Computed values

Calculations on Sc substituting for Al at the coincidence interface of Al3Sc(111) with N-terminated WC-type TaN(0001) (one antisite atom per 0.87 nm², matched at 1:4 surface cells, rotated by 0°, TaN strained by -1.6% and -1.6%) with r2SCAN (remark: not checked against measurements; an idealized interface, with no sites tried inside the TaN; the conductor would break within itself first; the fracture surfaces are metastable) yield a free-surface segregation energy from a substitutional site in bulk Al3Sc (negative if bound) (antisite atom on the TaN fracture surface) of -4.62 eV.